Computed values

When a neutral Ca$_{Hg}$ center in SrCa$_{3}$Hg$_{2}$Sn$_{2}$ [P$\bar{4}$m2, tetragonal] (32 atoms per supercell, pure elements as reference) is calculated with GGA-PBEsol (remark: doubtful: it includes the strain energy of another functional's geometry), the formation energy E$_{f}$ is 0.7 eV.
When a neutral V$_{Bi}$ center in thallium bismuth sulfide (TlBiS$_{2}$) [R$\bar{3}$m, rhombohedral] (+1.5% biaxial (0001) strain, 28-atom supercell, elemental reference states) is calculated with RPBE (remark: doubtful: it includes the strain energy of another functional's geometry), the formation energy E$_{f}$ is 3.0 eV.
When a neutral V$_{O}$ center (site 1 of 3) in HfTi$_{3}$O$_{8}$ [Immm, orthorhombic] (36 atoms per supercell, pure elements as reference) is calculated with GGA-PBE, the formation energy E$_{f}$ is 5.3 eV.
When a neutral V$_{C}$ center (site 2 of 5) in Ge$_{2}$Si$_{3}$C$_{5}$ [P3m1, trigonal] (40 atoms per supercell, pure elements as reference) is calculated with MACE-MPA-0 (machine-learned potential), the formation energy E$_{f}$ is 1.3 eV.
When a neutral Pd$_{Ni}$ center (next to 7 Ni and 5 Pd) in PdNi [C2/m, monoclinic] (24-atom host supercell, Ni-rich regime) is calculated with GGA-PBEsol, the formation energy E$_{f}$ is 0.0 eV.
We ran GGA-PBE on a neutral V$_{In}$ center in InAlN$_{2}$ [Pmn2$_{1}$, orthorhombic] (32 atoms per supercell, pure elements as reference) and found that its formation energy E$_{f}$ is 5.7 eV.
When a neutral V$_{N}$ center (next to 1 Al, 2 Sc and 3 Y) in Y$_{2}$ScAlN$_{4}$ [P2/m, monoclinic] (32 atoms per supercell, pure elements as reference) is calculated with TPSS (remark: doubtful: it includes the strain energy of another functional's geometry), the formation energy E$_{f}$ is 3.4 eV.
When a neutral W$_{Se}$ center in NbWS$_{3}$Se [P3m1, trigonal] (24 atoms per supercell, pure elements as reference) is calculated with PET-OMAD-S (machine-learned potential) (remark: doubtful: it includes the strain energy of another functional's geometry), the formation energy E$_{f}$ is 4.3 eV.
When a neutral Pb$_{i}$ center in PbCdSnTe$_{3}$ [P3m1, trigonal] (24 atoms per supercell, pure elements as reference) is calculated with rev-vdW-DF2 (remark: doubtful: it includes the strain energy of another functional's geometry), the formation energy E$_{f}$ is 1.3 eV.
When a neutral O$_{i}$ center in Ge$_{5}$SiN$_{8}$ [I$\bar{4}$, tetragonal] (28 atoms per supercell, pure elements as reference) is calculated with LDA (remark: doubtful: it includes the strain energy of another functional's geometry), the formation energy E$_{f}$ is 0.4 eV.
We ran LDA on a neutral S vacancy (site 2 of 2) in Zn2Hg2S3Se [Pmm2] (32-atom cell, from the pure elements) (remark: doubtful: it includes the strain energy of another functional's geometry) and found that its formation energy E$_{f}$ is 2.2 eV.
We ran GGA-PBEsol on a neutral V$_{Sc}$ center (site 2 of 2) in Sc$_{3}$InN$_{4}$ [I4/mmm, tetragonal] (32 atoms per supercell, pure elements as reference) and found that its formation energy E$_{f}$ is 9.5 eV.
When a neutral V$_{N}$ center in willemite-II silicon nitride (28-atom host supercell, N-rich regime) is calculated with PET-OMat-S (machine-learned potential), the formation energy E$_{f}$ is 4.5 eV.
We ran optB88-vdW on a neutral O vacancy (next to 3 Mg and 1 Zn) in MgZnO2 [R3m] (28-atom cell, from the pure elements) (remark: doubtful: it includes the strain energy of another functional's geometry) and found that its formation energy E$_{f}$ is 5.8 eV.
When a neutral V$_{Sb}$ center in ThSbSe [P4/nmm, tetragonal] (24 atoms per supercell, pure elements as reference) is calculated with LDA (remark: doubtful: it includes the strain energy of another functional's geometry), the formation energy E$_{f}$ is 1.4 eV.
When a neutral Ge vacancy in Ti2Pt2GeSi [R3m] (24-atom cell, from the pure elements) is calculated with TPSS (remark: doubtful: it includes the strain energy of another functional's geometry), the formation energy E$_{f}$ is 3.8 eV.
When a neutral V$_{Mo}$ center (site 1 of 2) in molybdenum mononitride (MoN) [P6$_{3}$/mmc, hexagonal] (32-atom host supercell, Mo-rich regime) is calculated with MACE-MPA-0 (machine-learned potential), the formation energy E$_{f}$ is 0.9 eV.
We ran GGA-PBEsol on a neutral H$_{i}$ center in palladium (Pd) (27 atoms per supercell, pure elements as reference) and found that its formation energy E$_{f}$ is -0.3 eV.
When a neutral V$_{In}$ center (next to 4 As) in In$_{3}$NAs$_{2}$ [P3m1, trigonal] (24 atoms per supercell, pure elements as reference) is calculated with GGA-PBE (remark: doubtful: it includes the strain energy of another functional's geometry), the formation energy E$_{f}$ is 0.7 eV.
We ran GGA-PBE on a neutral C$_{N}$ center in Hf$_{2}$CN [R$\bar{3}$m, rhombohedral] (28 atoms per supercell, pure elements as reference) (remark: doubtful: it includes the strain energy of another functional's geometry) and found that its formation energy E$_{f}$ is 1.6 eV.
We ran PBE+D4 on a neutral V$_{In}$ center in indium(III) arsenide (InAs) [Imm2, orthorhombic] (32-atom supercell at +2.25% equibiaxial strain parallel to (110), As-rich growth conditions) (remark: doubtful: it includes the strain energy of another functional's geometry) and found that its formation energy E$_{f}$ is 3.1 eV.
We ran SevenNet-l3i5 (machine-learned potential) on a neutral O$_{i}$ center in PtPdSi$_{2}$ [Pmn2$_{1}$, orthorhombic] (32 atoms per supercell, pure elements as reference) and found that its formation energy E$_{f}$ is -0.9 eV.
When a neutral V$_{Si}$ center (6-fold site) in Ge$_{3}$Si$_{3}$N$_{8}$ [Imm2, orthorhombic] (28 atoms per supercell, pure elements as reference) is calculated with PET-MAD-S 1.6 (machine-learned potential) (remark: doubtful: the cell, or its vacuum, may be too small for this result), the formation energy E$_{f}$ is 8.8 eV.
When a neutral N$_{i}$ center in AuCu$_{2}$Sn$_{3}$ [P$\bar{1}$, triclinic] (24 atoms per supercell, pure elements as reference) is calculated with GGA-PBE (remark: doubtful: it includes the strain energy of another functional's geometry), the formation energy E$_{f}$ is 2.9 eV.